Y3N2 in R-3m; GAM; density of states within about 0.2 eV of the Fermi level: 0.623 states/eV per atom
TiAu2Zn2 in Cmcm, (001) facet, d_slab = 8.6 Å; vdW-DF-cx; density of states within about 0.2 eV of the Fermi level: 0.643 states/eV per atom